crystal; space group; system; theory; remark; result
half-Heusler YNiSb; -; -; DFT (r2SCAN); -; magnetic moment per atom 0.00 μB/atom
DyScS3; Pnma; -; r2SCANh; -; static dielectric constant κ 19.1
Ca2In2O5; Pnma; -; r2SCAN, Reuss's bound at 300 K; -; BR (300 K, r2SCAN) 101.2 GPa
Li3MgNiO2F3; P4/nmm; -; harmonic phonons (r2SCAN, with PBEsol+U's Born charges); -; "lowest Γ-point optical phonon frequency (r2SCAN, negative if imaginary) 75 cm-1; highest zone-centre mode frequency from r²SCAN, neglecting LO–TO splitting 665 cm-1; softest cell-doubling zone-boundary phonon in r2SCAN (imaginary frequencies given as negative) 32 cm-1; largest imaginary phonon frequency (r2SCAN, given as negative, 0 if none) 0 cm-1; highest phonon frequency calculated with r2SCAN 687 cm-1; average phonon frequency (r2SCAN) 337 cm-1"
CsRbZnTiO4; I-4; -; DFT (r2SCAN); -; mean atomic volume 18.0 Å³/atom
AgAu4I4Cl; I212121; -; DFT (r2SCAN); -; heat of formation -0.16 eV per atom
VW6O12; R3; -; DFT (r2SCAN); -; "rigidity modulus 71 GPa; modulus of elasticity 181 GPa"
fluorite-type CuAl2; Fm-3m; spin-orbit: if heavy; DFT (r2SCAN); -; "phonon-limited resistivity at 300 K along the most conductive direction (r2SCAN, with any spin-orbit correction) 4.02 micro-ohm cm; maximum-to-minimum directional resistivity ratio from r2SCAN with any spin-orbit coupling correction 1.00; electrical resistivity due to phonon scattering at 77 K in the Ziman approximation, using r2SCAN with any correction for spin-orbit interaction 0.36 micro-ohm cm; r2SCAN phonon-limited temperature coefficient of resistivity α at 300 K with any correction for spin-orbit coupling 0.405 % per K; r2SCAN Drude scattering time τ of electrons at 300 K, including any SOC correction 18.2 fs; ωp (r2SCAN + SOC correction, if any) 8.17 eV"
Fe3Ni3B2; P21; -; DFT (r2SCAN); -; "maximum local moment m_max 2.59 μB; μ_0M_s 1.26 T; magnitude of the spin polarisation of the Fermi-level density of states 38 %; energy gain of the FM state over the most stable alternative spin configuration 44 meV per magnetic atom"
Ba16GeO17; P21/m; -; r2SCAN+rVV10; -; mean atomic volume 20.9 Å³/atom
Ni14O15; C2/m; -; DFT (r2SCAN); -; magnetic moment per atom 0.00 μB/atom
ZnAl2O4 spinel; Fd-3m; (100) surface; DFT (r2SCAN); may be polar; E_surf 2.29 J/m2
BaSr3Mn4O12; P-6m2; -; r2SCAN+U; -; incompressibility 136 GPa
LiCu3Bi8Te2; R3m; -; HSE06, intrinsic part, bands filled at 300 K; -; "spin Hall conductivity σSH from the HSE06 hybrid functional 296 ħ/e S/cm; collinear spin Hall conductivity from HSE06 with spins parallel to the spin current 528 ħ/e S/cm"
CdGe2Se2; P-3m1; (0001) surface; DFT (r2SCAN); -; E_surf 0.40 J/m2
LaSi2; P6/mmm; -; DFT (r2SCAN); -; "plasma frequency anisotropy ωp,mid/ωp,max along the principal axes 1; α_sol (flat surface) 35 %; visible light transmission (VLT) at 10 nm film thickness 31 %; −ε1/ε2 at 633 nm 0.72; R(633 nm) 63 %; polarised reflectance contrast ΔR at 633 nm 33 points"